Calculated properties

Task: estimate the r²SCAN with semicore states result for a Ga atom (bonded to 4 O at 1.82 to 1.88 Å) in amorphous Ga-Zn oxide (Ga:Zn = 2:1) (defect-free, quenched sample 5) (remark: such values missed their lab check; a learned potential made the glass).
Answer: gallium-71 quadrupolar coupling C_Q -25.8 MHz

Q: What does rev-vdW-DF2 give for N2H4 on unpassivated, bare Pd(111) (non-dissociative adsorption, θ = 0.95 nm⁻²)?
A: The length of the shortest adsorbate-to-surface N-Pd bond is 2.11 Å.